First-principles data

At the MACE-MPA-0 (machine-learned potential) level, monoclinic ordered ScSi0.75Ge0.25 (Cm) shows a ΔH_f of -0.83 eV per atom.

According to mBEEF, monoclinic TiSiNbGe3 (C2) (remark: doubtful: it includes the strain energy of another functional's geometry) has a ΔH_f of -0.40 eV per atom.

At the r2SCAN+D3(BJ) level, SnPt2O6 (C2/m) shows a ΔH_f of -0.97 eV per atom.

According to PBEsol, K4Ta3BiO12 (Im-3m) has a ΔH_f of -2.36 eV per atom.

At the WC level, tetragonal zirconium cobalt germanide ZrCoGe (P4/nmm) (remark: doubtful: it includes the strain energy of another functional's geometry) shows a ΔH_f of -0.72 eV per atom.

According to WC, tetragonal tin cadmium selenide SnCd3Se4 (I-42m) (remark: doubtful: it includes the strain energy of another functional's geometry) has a ΔH_f of -0.43 eV per atom.

At the SOGGA11 level, β-B3Si (remark: doubtful: it includes the strain energy of another functional's geometry) shows a ΔH_f of -0.04 eV per atom.

According to MACE-MPA-0+D3(BJ) (machine-learned potential), monoclinic HgZnCd2Se2Te2 (Cm) has a ΔH_f of -0.35 eV per atom.

According to PBEsol, pyrochlore Ti2Lu2O7 has a ΔH_f of -3.35 eV per atom.

According to r2SCAN, orthorhombic iron gallium silicide Fe3Ga2Si4 (Cmcm) has a ΔH_f of -0.14 eV per atom.

According to PET-OMat-S (machine-learned potential), trigonal Ru-Rh-Ni compound Ru4RhNi (P3m1) has a ΔH_f of 0.06 eV per atom.

According to MACE-MPA-0 (machine-learned potential), Ta4NbW (P4/mmm) has a ΔH_f of -0.04 eV per atom.

At the SOGGA level, Cu8Si (I4/mmm) (remark: doubtful: it includes the strain energy of another functional's geometry) shows a ΔH_f of -0.08 eV per atom.

According to MACE-MPA-0 (machine-learned potential), monoclinic Pd-Au-Sn compound PdAu3Sn6 (P21/c) has a ΔH_f of -0.21 eV per atom.

At the HSE06 level, MgCuP (P4/nmm) (remark: doubtful: it includes the strain energy of another functional's geometry) shows a ΔH_f of -0.51 eV per atom.

At the HSE06 level, CoNi2Al2 (R-3m) (remark: doubtful: it includes the strain energy of another functional's geometry) shows a ΔH_f of -0.22 eV per atom.

According to r2SCAN, orthorhombic Ta-Mn-Fe-Ir compound Ta6MnFeIr8 (Immm) has a ΔH_f of -0.60 eV per atom.

At the MACE-MPA-0 (machine-learned potential) level, tetragonal Mg-Pd-In compound Mg3Pd2In (P4/mmm) shows a ΔH_f of -0.54 eV per atom.

At the PET-OMat-S (machine-learned potential) level, triclinic Y-Sc-Ag-Hg compound Y2Sc2Ag3Hg5 (P1) shows a ΔH_f of -0.32 eV per atom.

According to PBEsol, orthorhombic Ru-Co-Cu-Au compound RuCoCu4Au3 (Imm2) has a ΔH_f of 0.18 eV per atom.

At the PBEsol level, Zr8N3O2 (C2/m) shows a ΔH_f of -1.78 eV per atom.

According to LDA, ZrTi3Te8 (R-3m) (remark: doubtful: it includes the strain energy of another functional's geometry) has a ΔH_f of -0.71 eV per atom.

At the LDA level, a sheet of BiRhBr6 (C2) (1 layer) (remark: doubtful: it includes the strain energy of another functional's geometry) shows a ΔH_f of -0.82 eV per atom.

At the MACE-MPA-0 (machine-learned potential) level, monoclinic Co-Pt-Cu-Al compound CoPt3Cu8Al2 (Pm) shows a ΔH_f of -0.11 eV per atom.

At the PBEsol+D3(BJ) level, rhombohedral Ca-Au-Al compound CaAu2Al (R-3m) (remark: doubtful: it includes the strain energy of another functional's geometry) shows a ΔH_f of -0.58 eV per atom.

According to PBEsol, tetragonal Mn-Co-Ni compound MnCoNi2 (P4/mmm) has a ΔH_f of -0.02 eV per atom.

According to PET-MAD-S 1.6 (machine-learned potential), rhombohedral beryllium zinc sulfide BeZn4S5 (R3m) has a ΔH_f of -1.04 eV per atom.

According to MACE-MPA-0 (machine-learned potential), BaMgZnGa2 (I-4m2) has a ΔH_f of -0.33 eV per atom.

At the TM level, hexagonal gold antimonide Au2Sb (P63/mmc) shows a ΔH_f of 0.07 eV per atom.

At the r2SCAN-L level, monoclinic Mg-Ag-Zn-Ga compound MgAg3ZnGa (P21/m) (remark: doubtful: it includes the strain energy of another functional's geometry) shows a ΔH_f of -0.03 eV per atom.

According to HSE06, monoclinic Sb2CrS6 (C2/m) (remark: doubtful: it includes the strain energy of another functional's geometry) has a ΔH_f of -0.35 eV per atom.

At the r2SCAN+D4 level, monoclinic gallium aluminum oxide Ga2Al3O8 (C2/m) (remark: doubtful: it includes the strain energy of another functional's geometry) shows a ΔH_f of -2.71 eV per atom.